Computed values

According to r2SCAN, Ta2W4GeB in Pmmm has a shear modulus of 133 GPa and a Young's modulus of 342 GPa.

At the r2SCAN level, Cu₄TiLi in F4̄3m shows a shear modulus of 53 GPa and a Young's modulus of 140 GPa.

According to r2SCAN, Mn₂O₄H in Pmc2₁ has a shear modulus of 65 GPa and a Young's modulus of 163 GPa.

According to r2SCAN+rVV10, FeLa₂O₂Cl₄ in P4̄m2 has a shear modulus of 24 GPa and a Young's modulus of 63 GPa.

According to r2SCAN, PrKP₄O₁₂ in P2₁ has a shear modulus of 35 GPa and a Young's modulus of 85 GPa.

According to r2SCAN, Lu3NiPd2Ga3 in P-62m has a shear modulus of 34 GPa and a Young's modulus of 92 GPa.

At the r2SCAN+rVV10 level, VCrO₅ in Pmn2₁ shows a shear modulus of 37.6 GPa and a Young's modulus of 94.8 GPa.

According to PBE, PtRe₃ in P6₃/mmc has a shear modulus of 207.9 GPa and a Young's modulus of 515 GPa.

According to r2SCAN+rVV10, Cu₃SrO₄ in Cmmm has a shear modulus of 46.8 GPa and a Young's modulus of 122 GPa.

According to r2SCAN, Cr₄NbHf in F4̄3m has a shear modulus of 80 GPa and a Young's modulus of 215 GPa.

According to r2SCAN, LaAuSn in P63mc (no spin) has a shear modulus of 36 GPa and a Young's modulus of 94 GPa.

According to r2SCAN, Sn₃Pt₂PdLu₃ in P6̄2m has a shear modulus of 37 GPa and a Young's modulus of 100 GPa.

According to r2SCAN, antifluorite copper(I) sulfide (no spin) has a shear modulus of 23 GPa and a Young's modulus of 64 GPa.

At the r2SCAN level, GdPt in Pnma shows a shear modulus of 33 GPa and a Young's modulus of 89 GPa.

According to r2SCAN+U, RuFeO₄ in Cmmm has a shear modulus of 92 GPa and a Young's modulus of 240 GPa.

At the r2SCAN level, W2CoOsB2 in Pmc21 shows a shear modulus of 159 GPa and a Young's modulus of 414 GPa.